PBEsol on HSE06 geometries gives the complex formed by a nitrogen vacancy and an oxygen atom occupying a nitrogen lattice site (VN–ON) in aluminum nitride (AlN) (charge +1, spin 1/2, about Cs symmetry, nucleus: Al with 2 N at 1.88 Å and 1 O at 1.99 Å, with the most spin) an e²qQ/h of ²⁷Al of 14.5 MHz and an integrated spin magnetization in the atom's Voronoi volume of 0.217 electrons.